We ran r2SCAN on Hf<sub>7</sub>Mn<sub>2</sub> (C2/m, monoclinic) and found that its density is 13.02 g/cm³, its mean distance to the nearest neighbour is 2.690 Å, its lattice constant a is 10.89 Å, its lattice constant b is 3.243 Å, its lattice constant c is 10.40 Å and its β of the conventional cell is 109.2 °.

When Fe3RuNi8 (C2/m) is calculated with PBEsol, the density is 9.367 g/cm³, the mean distance to the nearest neighbour is 2.460 Å, the lattice constant a is 8.669 Å, the lattice constant b is 4.958 Å, the lattice constant c is 6.090 Å and the β of the conventional cell is 90.81 °.

When Co<sub>2</sub>Ni<sub>2</sub>Cu (R3m, rhombohedral) is calculated with PBEsol, the density is 9.407 g/cm³, the mean distance to the nearest neighbour is 2.440 Å, the lattice constant a is 2.453 Å, the lattice constant c is 30.37 Å and the mean distance from the Ni site to its 12 nearest neighbours is 2.456 Å.

When Pd3Hg4 (Immm) is calculated with PBEsol, the density is 14.99 g/cm³, the mean distance to the nearest neighbour is 2.834 Å, the lattice constant a is 3.038 Å, the lattice constant b is 3.669 Å, the lattice constant c is 22.30 Å and the mean distance from the Hg site to its 12 nearest neighbours is 2.963 Å.

When cubic calcium metasilicate perovskite (-4.5% uniaxial strain along [001]) is calculated with HSE06, the density is 4.309 g/cm³, the mean distance to the nearest neighbour is 1.904 Å, the shortest distance from Si to its first shell of neighbours is 1.705 Å, the longest distance from Si to its first shell of neighbours is 1.812 Å and the mean transverse strain is 1.499 %. When unstrained CaSiO3 (cubic perovskite, Pm-3m) is measured, the density is 4.2 g/cm³ (298 K).

We ran r2SCAN on Hf<sub>3</sub>PO (Cmcm, orthorhombic) and found that its density is 12.60 g/cm³, its mean distance to the nearest neighbour is 2.335 Å, its lattice constant a is 3.408 Å, its lattice constant b is 10.96 Å, its lattice constant c is 8.225 Å and its mean distance from the O site to its 6 nearest neighbours is 2.300 Å.

We ran PBEsol on Cu<sub>3</sub>Co<sub>4</sub>Si (I4/mmm, tetragonal) and found that its density is 8.868 g/cm³, its mean distance to the nearest neighbour is 2.378 Å, its lattice constant a is 3.893 Å, its lattice constant c is 11.23 Å and its mean distance from the Cu site to its 8 nearest neighbours is 2.413 Å.

We ran r2SCAN on WCr2PtC (P4/mmm) and found that its density is 12.96 g/cm³, its mean distance to the nearest neighbour is 2.148 Å, its lattice constant a is 3.943 Å, its lattice constant c is 4.077 Å and its mean distance from the C site to its 6 nearest neighbours is 1.994 Å.

We ran r2SCAN on ordered SrHf<sub>0.5</sub>Zr<sub>0.5</sub>P<sub>2</sub> (P-1, triclinic) and found that its density is 5.211 g/cm³, its mean distance to the nearest neighbour is 2.739 Å, its lattice constant a is 7.890 Å, its lattice constant b is 8.004 Å and its lattice constant c is 8.014 Å.

When FeMn<sub>2</sub>TiO<sub>6</sub> (R3, rhombohedral) is calculated with PBEsol, the density is 5.216 g/cm³, the mean distance to the nearest neighbour is 1.908 Å, the lattice constant a is 4.962 Å, the lattice constant c is 13.87 Å and the mean distance from the Fe site to its 6 nearest neighbours is 2.061 Å.

We ran r2SCAN on Mo<sub>3</sub>Ir<sub>4</sub>Co (Cmm2, orthorhombic) and found that its density is 16.22 g/cm³, its mean distance to the nearest neighbour is 2.643 Å, its lattice constant a is 5.437 Å, its lattice constant b is 7.633 Å, its lattice constant c is 5.505 Å and its mean distance from the Ir site to its 12 nearest neighbours is 2.729 Å.

When ZrTi<sub>5</sub>AlSb<sub>2</sub> (Amm2, orthorhombic) is calculated with r2SCAN, the density is 5.812 g/cm³, the mean distance to the nearest neighbour is 2.704 Å, the lattice constant a is 3.778 Å, the lattice constant b is 12.50 Å, the lattice constant c is 7.274 Å and the mean distance from the Sb site to its 9 nearest neighbours is 2.876 Å.

We ran r2SCAN on Zr<sub>3</sub>Ir<sub>2</sub>Si<sub>4</sub> (C2/m, monoclinic) and found that its density is 8.626 g/cm³, its mean distance to the nearest neighbour is 2.487 Å, its lattice constant a is 10.33 Å, its lattice constant b is 3.973 Å, its lattice constant c is 7.688 Å and its β of the conventional cell is 109.9 °.

We ran r2SCAN on RbCrTe2 (C2/c) and found that its density is 4.253 g/cm³, its mean distance to the nearest neighbour is 2.919 Å, its lattice constant a is 7.942 Å, its lattice constant b is 12.83 Å, its lattice constant c is 6.644 Å and its β of the conventional cell is 115.0 °.

We ran r2SCAN on ordered MgS<sub>0.6</sub>Se<sub>0.4</sub> (Cm, monoclinic) and found that its density is 2.604 g/cm³, its mean distance to the nearest neighbour is 2.473 Å, its lattice constant a is 13.52 Å, its lattice constant b is 4.079 Å, its lattice constant c is 9.993 Å and its β of the conventional cell is 119.6 °.

We ran r2SCAN on Ti6SiGe5 (C2) and found that its density is 5.951 g/cm³, its mean distance to the nearest neighbour is 2.541 Å, its lattice constant a is 8.171 Å, its lattice constant b is 9.554 Å, its lattice constant c is 5.141 Å and its β of the conventional cell is 109.4 °.

When ordered ZnSe<sub>0.625</sub>S<sub>0.125</sub>Te<sub>0.25</sub> (F222, orthorhombic) is calculated with r2SCAN, the density is 6.220 g/cm³, the mean distance to the nearest neighbour is 2.578 Å, the lattice constant a is 7.692 Å, the lattice constant b is 10.66 Å, the lattice constant c is 15.69 Å and the mean distance from the Zn site to its 6 nearest neighbours is 2.726 Å.

When Nb<sub>5</sub>AlC<sub>2</sub> (P-6m2, hexagonal) is calculated with r2SCAN, the density is 7.163 g/cm³, the mean distance to the nearest neighbour is 2.375 Å, the lattice constant a is 3.082 Å, the lattice constant c is 14.52 Å and the mean distance from the Nb site to its first shell of neighbours is 2.628 Å.

We ran r²SCAN+D3(BJ) on Ge5S4Se6 (C2/m) and found that its density is 4.943 g/cm³, its mean distance to the nearest neighbour is 2.451 Å, its lattice constant a is 13.54 Å, its lattice constant b is 3.525 Å, its lattice constant c is 13.58 Å and its β of the conventional cell is 90.31 °.

When LaTi2BiO6 (I4mm) is calculated with r2SCAN, the density is 5.691 g/cm³, the mean distance to the nearest neighbour is 1.970 Å, the lattice constant a is 3.843 Å, the lattice constant c is 21.32 Å and the mean distance from the La site to its 5 nearest neighbours is 2.424 Å.

We ran r2SCAN on Au3Sb (Pm-3m) and found that its density is 15.22 g/cm³, its mean distance to the nearest neighbour is 3.018 Å, its lattice constant a is 4.268 Å and its mean distance from the Au site to its 12 nearest neighbours is 3.018 Å.

When TaWV<sub>2</sub>S<sub>8</sub> (Pmm2, orthorhombic) (spins alternating (010) planes) is calculated with r²SCAN+D3(BJ), the density is 5.514 g/cm³ and the mean distance to the nearest neighbour is 2.384 Å.

We ran r2SCAN on ordered In<sub>0.2</sub>Al<sub>0.8</sub>As<sub>0.2</sub>Sb<sub>0.8</sub> (Imm2, orthorhombic) and found that its density is 4.464 g/cm³, its mean distance to the nearest neighbour is 2.609 Å, its lattice constant a is 4.365 Å, its lattice constant b is 21.71 Å, its lattice constant c is 6.159 Å and its mean distance from the In site to its 4 nearest neighbours is 2.747 Å.

We ran r²SCAN+D3(BJ) on Pd<sub>3</sub>SeS<sub>3</sub>Te<sub>2</sub> (P3m1, trigonal) and found that its density is 7.034 g/cm³, its mean distance to the nearest neighbour is 2.518 Å, its lattice constant a is 3.765 Å, its lattice constant c is 14.42 Å and its mean distance from the Pd site to its 6 nearest neighbours is 2.530 Å.

When SrNiYTaO6 (F-43m) is calculated with HSE06, the density is 6.983 g/cm³, the mean distance to the nearest neighbour is 2.119 Å, the lattice constant a is 7.869 Å and the mean distance from the Ni site to its 6 nearest neighbours is 1.985 Å.

We ran HSE06 on Rb<sub>2</sub>InBiCl<sub>6</sub> (Fm-3m, cubic) and found that its density is 3.207 g/cm³, its mean distance to the nearest neighbour is 2.993 Å, its lattice constant a is 11.36 Å and its mean distance from the Cl site to its 2 nearest neighbours is 2.839 Å.

We ran r2SCAN on orthorhombic Cd3SSeTe (Imm2) and found that its density is 6.695 g/cm³, its mean distance to the nearest neighbour is 2.767 Å, its lattice constant a is 4.034 Å, its lattice constant b is 5.781 Å, its lattice constant c is 12.25 Å and its mean distance from the Cd site to its 6 nearest neighbours is 2.881 Å.

When Ta<sub>2</sub>ReTe<sub>3</sub>S<sub>3</sub> (Cm, monoclinic) is calculated with r²SCAN+D3(BJ), the density is 8.286 g/cm³, the mean distance to the nearest neighbour is 2.525 Å, the lattice constant a is 14.10 Å, the lattice constant b is 3.450 Å, the lattice constant c is 9.565 Å and the β of the conventional cell is 117.8 °.

We ran r²SCAN+D3(BJ) on TiSn<sub>2</sub>S<sub>4</sub>Se<sub>2</sub> (P-3m1, trigonal) and found that its density is 4.621 g/cm³, its mean distance to the nearest neighbour is 2.558 Å, its lattice constant a is 3.643 Å, its lattice constant c is 17.87 Å and its mean distance from the Ti site to its 6 nearest neighbours is 2.475 Å.

When ordered Hf<sub>1.5</sub>Ti<sub>0.5</sub>CS (P-3m1, trigonal) (P-3m1 order with 5% unlike pairs) is calculated with r2SCAN, the density is 9.789 g/cm³, the mean distance to the nearest neighbour is 2.345 Å, the lattice constant a is 3.339 Å and the lattice constant c is 23.60 Å.

We ran r2SCAN on Sb<sub>4</sub>Se<sub>3</sub> (R-3m, rhombohedral) and found that its density is 5.797 g/cm³, its mean distance to the nearest neighbour is 2.860 Å, its lattice constant a is 4.118 Å, its lattice constant c is 42.37 Å and its mean distance from the Sb site to its first shell of neighbours is 2.898 Å.

When Ca<sub>3</sub>Mg<sub>6</sub>Sb<sub>2</sub>NAs<sub>3</sub> (P31m, trigonal) is calculated with HSE06, the density is 3.433 g/cm³, the mean distance to the nearest neighbour is 2.522 Å, the lattice constant a is 7.481 Å, the lattice constant c is 7.468 Å and the mean distance from the N site to its 7 nearest neighbours is 2.804 Å.